Calculated properties

| formula | space group | functional | surface energy γ [J m-2] |
|---|---|---|---|
| (10-2)-oriented monoclinic RuN₃Cl₂ surface | C2/m | r2SCAN+rVV10 | 0.09 |